Q: What does r2SCAN meta-GGA give for Si2N2O (No. 36) (Si2N2O-type (a > b > c), shear in the [010] direction on the (001) plane, remaining stresses relaxed to zero)?
A: The energy increase ΔE relative to the unsheared crystal at 21% shear strain is 216.6 meV per atom, the energy increase ΔE relative to the unsheared crystal at 22.8% shear strain is 248.9 meV per atom, the energy increase ΔE relative to the unsheared crystal at 23.2% shear strain is 257.2 meV per atom, the energy increase ΔE relative to the unsheared crystal at 23.6% shear strain is 265.1 meV per atom, the energy increase ΔE relative to the unsheared crystal at 24.1% shear strain is 273.0 meV per atom and the energy increase ΔE relative to the unsheared crystal at 24.5% shear strain is 268.7 meV per atom.

Task: estimate the r2SCAN meta-GGA result for ZrSi2 (No. 63) (C49, cell axes c < a < b, shear loading in the (100)[001] system with the other stress components held at zero).
Answer: energy increase ΔE relative to the unsheared crystal at 1.4% shear strain 1.3 meV per atom, energy increase ΔE relative to the unsheared crystal at 3.5% shear strain 7.9 meV per atom, energy increase ΔE relative to the unsheared crystal at 7% shear strain 31.1 meV per atom and energy increase ΔE relative to the unsheared crystal at 10.5% shear strain 68.1 meV per atom

Q: What does r2SCAN meta-GGA give for InAs (F-43m) (in shear on (001) along [100], other stresses relaxed) (remark: past the peak, where the crystal may have given way)?
A: The energy increase ΔE relative to the unsheared crystal at 31.5% shear strain is 382.5 meV per atom.

Q: What does r2SCAN meta-GGA give for CaO (Fm-3m) (in tension along [111], other stresses relaxed)?
A: The E_strain at tensile strain ε = 1% is 0.8 meV per atom, the E_strain at tensile strain ε = 2.5% is 5.3 meV per atom, the E_strain at tensile strain ε = 5% is 21.2 meV per atom, the E_strain at tensile strain ε = 7.5% is 47.9 meV per atom, the E_strain at tensile strain ε = 10% is 85.4 meV per atom and the E_strain at tensile strain ε = 12.5% is 133.2 meV per atom.